First-principles data

A neutral Ge vacancy (site 1 of 4) in Sn5Ge7 (C2) (24-atom cell) was studied in GGA-PBEsol, where its computed occupied-unoccupied gap equals 0.000 eV.
dhcp Al (0001) (7.1 Å film) was studied in r²SCAN, where its average nearest-neighbor distance equals 2.808 angstrom, its film thickness (nucleus to nucleus) equals 4.661 angstrom and its shortest nearest-neighbor distance equals 2.808 angstrom.
rhombohedral AlGaIn3P5 (R3m, No. 160) was studied in SevenNet-0 (machine-learned potential), where its cell volume per atom equals 24 A^3/atom.
Within LDA, a neutral Pb vacancy (VPb) in rhombohedral CdPbSeTe (R3m, No. 160) (28-atom cell, from the pure elements) (remark: doubtful: it includes the strain energy of another functional's geometry) is found to have a defect formation enthalpy ΔHf of 1.9 eV.
A sheet of Sr3CaCd4Br16 was studied in HSE, where its ionization energy equals 8.2 eV.
Within SevenNet-0 (machine-learned potential), rhombohedral NbTaLiKO6 (R3, No. 146) is found to have a cell volume per atom of 13 A^3/atom.
Substitutional Sb on the Hg site (SbHg) in tetragonal CuBa2HgO4 (P4/mmm, No. 123) (1 in 4) was studied in r²SCAN (remark: doubtful), where its electronic density of states near the Fermi level (within about 0.4 eV) equals 0.162 states/eV per atom.
Within r²SCAN, a neutral Cd vacancy (VCd) in wurtzite CdTe (P6_3mc, No. 186) (36-atom cell) is found to have a mean radial displacement of the defect's first coordination shell (positive outward) of -0.202 angstrom and a largest displacement magnitude among host-lattice atoms of 0.252 angstrom.